With dynamics in feram, we obtain for KNbO$_{3}$ (P4mm) (kelvin: 425) a ferroelectric Curie temperature T$_{C}$ from feram molecular dynamics of 426 K and a feram-simulated electric polarisation P at T = 425 K of 36.7 μC/cm2.